* Ga-site vacancy near the interface of Al2O3 on GaAs(001) terminated by Ga, at 3.2 Å into GaAs off interface 1, the cation-terminated GaAs (001) upper face bordering Al2O3, with bonds to 4 As: HISS (remark: one site in one model; a metastable level in HSE06; not converged with the cell's size; the same calculation in HSE06 missed its lab check) Et − Ev (-2/-3), GaAs 0.96 eV